Computed values

crystal; space group; case; method; remark; gallium-69 contact hyperfine constant [MHz]; Ga-69 dipolar hyperfine constant A_dip (A∥ = A_iso + 2A_dip) [MHz]
wurtzite gallium nitride; No. 186; rhodium in an interstitial position, charge 0, spin 1/2, about C1 symmetry, nucleus: Ga with 4 N at 1.85 to 1.95 Å, 3.52 Å from the atom with the most spin; hybrid DFT (HSE06); the isotropic part lacks core polarization; 52.7; 6.30
beta-gallium oxide; No. 12; magnesium–nitrogen complex (Mg_Ga–N_O), charge +3, spin 1/2, on the O site with 3 Ga at a mean 1.91 Å and the Ga site with 6 O at a mean 2.00 Å, about C1 symmetry, nucleus: Ga with 4 O at 1.79 to 2.03 Å, 2.76 Å from the atom with the most spin; r²SCAN on HSE06 geometries; "the isotropic part lacks core polarization; in a test radical the isotropic part was over 25% off the all-electron value"; 52.2; 5.96
zinc-blende gallium arsenide; -; manganese substituting for gallium, charge -1, spin 5/2, about Td symmetry, nucleus: Ga with 4 As at 2.42 to 2.47 Å, 4.02 Å from the atom with the most spin, mean of 12 alike; hybrid DFT (HSE06); the isotropic part lacks core polarization; 12.6; 0.57